DFT results

NbMo₂Pt (P4₂/mmc) by GGA-PBEsol => elastic constant C33 464.6 GPa, elastic constant C44 58.50 GPa, Poisson's ratio (Hill average) 0.340, longitudinal speed of sound in a polycrystal 5.571 km/s, transverse speed of sound in a polycrystal 2.745 km/s, elastic Debye temperature 366.1 K
PtIr2CuAl4 (P4mm) by GGA-PBEsol => elastic constant C33 246.3 GPa, elastic constant C44 114.7 GPa, Poisson's ratio (Hill average) 0.352
TaSn₂S₂Se₄ (P3m1) by rVV10 => elastic constant C33 39.22 GPa, elastic constant C44 9.47 GPa, Poisson's ratio (Hill average) 0.272
LiSr₂AgO₄ (P4/mmm) by SG4 => elastic constant C33 163.2 GPa, elastic constant C44 38.24 GPa, Poisson's ratio (Hill average) 0.271, longitudinal speed of sound in a polycrystal 5.454 km/s, transverse speed of sound in a polycrystal 3.056 km/s, elastic Debye temperature 423.4 K
Sc₂HfNbGe₂ (P-4m2) by HSE => elastic constant C33 233.2 GPa, elastic constant C44 67.85 GPa, Poisson's ratio (Hill average) 0.269, longitudinal speed of sound in a polycrystal 5.243 km/s, transverse speed of sound in a polycrystal 2.948 km/s, elastic Debye temperature 361.1 K
BaAg₄Sb₂ (R-3m) by HSE => elastic constant C33 80.77 GPa, elastic constant C44 10.31 GPa, Poisson's ratio (Hill average) 0.350, longitudinal speed of sound in a polycrystal 3.123 km/s, transverse speed of sound in a polycrystal 1.501 km/s, elastic Debye temperature 171.8 K
AlAsO₄ (aluminium arsenate) (I-4), on the lattice of AlPO4 by r²SCAN => elastic constant C33 51.60 GPa, elastic constant C44 16.67 GPa, Poisson's ratio (Hill average) 0.247, longitudinal speed of sound in a polycrystal 4.266 km/s, transverse speed of sound in a polycrystal 2.473 km/s, elastic Debye temperature 328.2 K
Zr3C2N (I4/mmm) by HSE => elastic constant C33 530.4 GPa, elastic constant C44 186.7 GPa, Poisson's ratio (Hill average) 0.190, longitudinal speed of sound in a polycrystal 8.644 km/s, transverse speed of sound in a polycrystal 5.348 km/s, elastic Debye temperature 755.3 K
Hf₃SSe₂Te₃ (P3m1) by rVV10 => elastic constant C33 41.77 GPa, elastic constant C44 11.35 GPa, Poisson's ratio (Hill average) 0.240
KTlSr₂Br₆ (R3) by GGA-PBEsol => elastic constant C33 19.73 GPa, elastic constant C44 7.36 GPa, Poisson's ratio (Hill average) 0.369, longitudinal speed of sound in a polycrystal 2.582 km/s, transverse speed of sound in a polycrystal 1.176 km/s, elastic Debye temperature 117.8 K
YZrBi (I4/mmm) by GGA-PBEsol => elastic constant C33 154.1 GPa, elastic constant C44 39.65 GPa, Poisson's ratio (Hill average) 0.292, longitudinal speed of sound in a polycrystal 3.955 km/s, transverse speed of sound in a polycrystal 2.144 km/s, elastic Debye temperature 241.8 K
Ag₂HfZn₃ (P4/mmm) by GGA-PBEsol => elastic constant C33 137.7 GPa, elastic constant C44 72.93 GPa, Drude plasma energy (mean over directions) 5.554 eV, Drude plasma energy (in the basal plane) 6.218 eV, Drude plasma energy (along c) 3.900 eV, resistivity times mean free path, ρλ (mean over directions) 11.85 10⁻¹⁶ Ω m²
Ta₂GeC (P6₃/mmc) by HSE => elastic constant C33 334.4 GPa, elastic constant C44 199.9 GPa, Poisson's ratio (Hill average) 0.275, longitudinal speed of sound in a polycrystal 5.429 km/s, transverse speed of sound in a polycrystal 3.023 km/s, elastic Debye temperature 415.1 K
Zr₄AgCu (P4/mmm) by GGA-PBEsol => elastic constant C33 144.8 GPa, elastic constant C44 69.05 GPa, Poisson's ratio (Hill average) 0.333, longitudinal speed of sound in a polycrystal 4.790 km/s, transverse speed of sound in a polycrystal 2.400 km/s, elastic Debye temperature 297.1 K
Ca₂Cu₃Sb (R-3m) by GGA-PBEsol => elastic constant C33 92.14 GPa, elastic constant C44 31.80 GPa, Drude plasma energy (mean over directions) 4.183 eV, Drude plasma energy (in the basal plane) 3.306 eV, Drude plasma energy (along c) 5.535 eV, resistivity times mean free path, ρλ (mean over directions) 16.55 10⁻¹⁶ Ω m²
Y₃CuAl₅ (P-62m) by GGA-PBEsol => elastic constant C33 134.5 GPa, elastic constant C44 86.22 GPa, Poisson's ratio (Hill average) 0.222, longitudinal speed of sound in a polycrystal 6.074 km/s, transverse speed of sound in a polycrystal 3.631 km/s, elastic Debye temperature 442.1 K
Cu₂CdTiS₄ (I-42m) by N12 => elastic constant C33 94.02 GPa, elastic constant C44 25.80 GPa, Poisson's ratio (Hill average) 0.374, longitudinal speed of sound in a polycrystal 4.888 km/s, transverse speed of sound in a polycrystal 2.195 km/s, elastic Debye temperature 273.1 K
Ta₃S₂ (I4/mmm) by rVV10 => elastic constant C33 60.97 GPa, elastic constant C44 23.87 GPa, Poisson's ratio (Hill average) 0.225
Co₂AlGe₂ (P-3m1) by GGA-PBEsol => elastic constant C33 362.7 GPa, elastic constant C44 61.22 GPa, Drude plasma energy (mean over directions) 4.051 eV, Drude plasma energy (in the basal plane) 4.293 eV, Drude plasma energy (along c) 3.519 eV, resistivity times mean free path, ρλ (mean over directions) 15.52 10⁻¹⁶ Ω m²
KLi₂BiS₄ (I-42m) by HSE => elastic constant C33 24.28 GPa, elastic constant C44 14.48 GPa, Poisson's ratio (Hill average) 0.276, longitudinal speed of sound in a polycrystal 3.590 km/s, transverse speed of sound in a polycrystal 1.996 km/s, elastic Debye temperature 226.4 K
CaCuPN (P4/nmm) by GGA-PBEsol => elastic constant C33 258.3 GPa, elastic constant C44 66.54 GPa, Poisson's ratio (Hill average) 0.261, longitudinal speed of sound in a polycrystal 6.645 km/s, transverse speed of sound in a polycrystal 3.779 km/s, elastic Debye temperature 518.9 K
Rh₄SiP (R-3m) by GGA-PBEsol => elastic constant C33 299.4 GPa, elastic constant C44 125.3 GPa, Drude plasma energy (mean over directions) 7.045 eV, Drude plasma energy (in the basal plane) 6.930 eV, Drude plasma energy (along c) 7.268 eV, resistivity times mean free path, ρλ (mean over directions) 7.662 10⁻¹⁶ Ω m²
Ga2TeS (P63mc) by PBEsol+D3(BJ) => elastic constant C33 60.80 GPa, elastic constant C44 13.83 GPa, Poisson's ratio (Hill average) 0.263
ZrAuGe (P-6m2) by GGA-PBEsol => elastic constant C33 157.9 GPa, elastic constant C44 71.43 GPa, highest zone-centre vibration of the computed cell 219.3 cm⁻¹, Poisson's ratio (Hill average) 0.338, longitudinal speed of sound in a polycrystal 4.298 km/s, transverse speed of sound in a polycrystal 2.129 km/s
TiRh₂Al₃ (P4/mmm) by GGA-PBEsol => elastic constant C33 202.0 GPa, elastic constant C44 123.0 GPa, Drude plasma energy (mean over directions) 3.692 eV, Drude plasma energy (in the basal plane) 3.763 eV, Drude plasma energy (along c) 3.545 eV, resistivity times mean free path, ρλ (mean over directions) 16.30 10⁻¹⁶ Ω m²
In₂GaN₃ (P-3m1) by GGA-PBEsol => elastic constant C33 387.9 GPa, elastic constant C44 102.6 GPa, Poisson's ratio (Hill average) 0.287, longitudinal speed of sound in a polycrystal 6.227 km/s, transverse speed of sound in a polycrystal 3.401 km/s, elastic Debye temperature 500.1 K
ReSSe (P-3m1) by rVV10 => elastic constant C33 50.33 GPa, elastic constant C44 5.37 GPa, Poisson's ratio (Hill average) 0.289
TiPt₄ (I4/m) by GGA-PBEsol => elastic constant C33 350.9 GPa, elastic constant C44 119.6 GPa, highest zone-centre vibration of the computed cell 196.7 cm⁻¹, Poisson's ratio (Hill average) 0.338, longitudinal speed of sound in a polycrystal 4.602 km/s, transverse speed of sound in a polycrystal 2.276 km/s
Ir₄Cu (I4/m) by GGA-PBEsol => elastic constant C33 524.7 GPa, elastic constant C44 212.2 GPa, Poisson's ratio (Hill average) 0.278, longitudinal speed of sound in a polycrystal 5.311 km/s, transverse speed of sound in a polycrystal 2.945 km/s, elastic Debye temperature 409.2 K
Ti4ZnInC2 (P-6m2) by GGA-PBEsol => elastic constant C33 240.7 GPa, elastic constant C44 45.01 GPa, Poisson's ratio (Hill average) 0.266, longitudinal speed of sound in a polycrystal 6.337 km/s, transverse speed of sound in a polycrystal 3.578 km/s, elastic Debye temperature 490.9 K
SrScSb (I4/mmm) by HSE => elastic constant C33 90.36 GPa, elastic constant C44 24.58 GPa, Poisson's ratio (Hill average) 0.252, longitudinal speed of sound in a polycrystal 4.246 km/s, transverse speed of sound in a polycrystal 2.444 km/s, elastic Debye temperature 259.3 K
SrLaAg2Bi2 (P-3m1) by GGA-PBEsol => elastic constant C33 45.10 GPa, elastic constant C44 27.01 GPa, Poisson's ratio (Hill average) 0.288, longitudinal speed of sound in a polycrystal 3.054 km/s, transverse speed of sound in a polycrystal 1.666 km/s, elastic Debye temperature 181.8 K